Q: What does r²SCAN give for hexagonal TiNb2Zn6 (space group P6/mmm, #191)?
A: The lightness in the CIE L*a*b* color space is 78, the a* is -3, the CIE b* is 7 and the CIELAB chroma C* is 7.

Task: estimate the r²SCAN result for AgMnAsS3 (space group P4322).
Answer: energy offset ΔE to the next same-spin valence band 0.00 eV